Simulation summary

DFT (PBEsol) predicts that VIr2Rh in P4/mmm (+1% isotropic strain within the (110) plane) has a lowest optical phonon at the zone centre (negative if imaginary) of 106.5 cm⁻¹.
PET-OMat-S (machine-learned potential) gives CaMgNb2B8 in Immm a lowest optical phonon at the zone centre (negative if imaginary) of 182.4 cm⁻¹.
hybrid DFT (HSE06) predicts that TeN2 in Fd-3m (constrained to the WN2 lattice) has a lowest optical phonon at the zone centre (negative if imaginary) of -232.3 cm⁻¹.
DFT (r2SCAN) gives Ba4SrO5 in I4/m a lowest optical phonon at the zone centre (negative if imaginary) of 71.32 cm⁻¹, a mean electronic relative permittivity of 3.831, a long-wavelength refractive index (mean over directions) of 1.957 and a birefringence (extraordinary less ordinary index) of 0.004.
r²SCAN+D3(BJ) predicts that Zr3Sn2S5Se5 in P3m1 has a lowest optical phonon at the zone centre (negative if imaginary) of 14.04 cm⁻¹.
LDA+U predicts that double perovskite MgLa2GeO6 has a lowest optical phonon at the zone centre (negative if imaginary) of 21.18 cm⁻¹, a mean electronic relative permittivity of 4.756, a long-wavelength refractive index (mean over directions) of 2.181 and a birefringence (extraordinary less ordinary index) of -0.043.
DFT (PBEsol) gives HfVC in Fmmm a lowest optical phonon at the zone centre (negative if imaginary) of 78.51 cm⁻¹, an electron-phonon coupling constant λ of 0.625 and an electrons' mean free path at 300 K of 2.950 nm.
AM05 predicts that YGaAs2 in P-4m2 has a lowest optical phonon at the zone centre (negative if imaginary) of 44.27 cm⁻¹.
BEEF-vdW gives ordered InP0.6Sb0.4 in I-4m2 a lowest optical phonon at the zone centre (negative if imaginary) of 29.04 cm⁻¹.
PET-OMat-S (machine-learned potential) predicts that Cs3TaS4 in I-43m has a lowest optical phonon at the zone centre (negative if imaginary) of 27.65 cm⁻¹.
DFT (r2SCAN) gives ordered MgS0.25Se0.5Te0.25 in P-4m2 ([110] axis strained uniaxially by +1.6%) a lowest optical phonon at the zone centre (negative if imaginary) of 54.98 cm⁻¹, a mean electronic relative permittivity of 4.380 and a long-wavelength refractive index (mean over directions) of 2.093.
DFT (PBEsol) gives Cd4HgSeTe4 in I-4 (-1.2% uniaxial strain along [110]) a lowest optical phonon at the zone centre (negative if imaginary) of 32.41 cm⁻¹.
DFT (r2SCAN) predicts that NbAsS in Immm (+3% strain along [001], no Poisson relaxation) has a lowest optical phonon at the zone centre (negative if imaginary) of 69.99 cm⁻¹.
DFT (r2SCAN) gives LaBiRuAlO6 in R3 (at 12 GPa) a lowest optical phonon at the zone centre (negative if imaginary) of -859.6 cm⁻¹.
hybrid DFT (HSE06) gives VSe in P63/mmc (-1.6% biaxial strain in the (0001) plane) (remark: not the ground state) a lowest optical phonon at the zone centre (negative if imaginary) of 160.3 cm⁻¹.
DFT (PBEsol) predicts that ordered Ga0.25Al0.75As in P3m1 (constrained to the InAl3As4 lattice) has a lowest optical phonon at the zone centre (negative if imaginary) of 53.58 cm⁻¹.
DFT (PBEsol) predicts that ordered Zr0.5Ti0.5CoCuIn in P-4m2 (+1.6% isotropic strain within the (110) plane) has a lowest optical phonon at the zone centre (negative if imaginary) of 60.40 cm⁻¹.
DFT (PBEsol) gives MgZrPd2 in P4/mmm a lowest optical phonon at the zone centre (negative if imaginary) of 100.8 cm⁻¹.
DFT (PBEsol) predicts that Ti4AgAl5 in P4/mmm has a lowest optical phonon at the zone centre (negative if imaginary) of 64.81 cm⁻¹, a resistivity from phonons at 300 K (in the basal plane) of 23.60 μΩ cm, a resistivity from phonons at 300 K (along c) of 58.30 μΩ cm, an electron-phonon coupling constant λ of 0.417 and an electrons' mean free path at 300 K of 4.398 nm.
DFT (PBEsol) gives AgHg2InS4 in I-42m ([001] axis strained uniaxially by +2%) a lowest optical phonon at the zone centre (negative if imaginary) of 30.51 cm⁻¹.
DFT (r2SCAN) predicts that Zn2Cd4SeTe5 in P3m1 (-3% isotropic strain within the (0001) plane) has a lowest optical phonon at the zone centre (negative if imaginary) of 19.31 cm⁻¹.
HSE12 gives Cu3In in I4/mmm (constrained to the Cu3Al lattice) a lowest optical phonon at the zone centre (negative if imaginary) of 132.5 cm⁻¹.
DFT (PBEsol) gives AgCd2InS4 in I-42m (at 1.5 GPa) a lowest optical phonon at the zone centre (negative if imaginary) of 39.04 cm⁻¹.
DFT (PBEsol) gives Sr4Sb2O in I4mm a lowest optical phonon at the zone centre (negative if imaginary) of 67.78 cm⁻¹.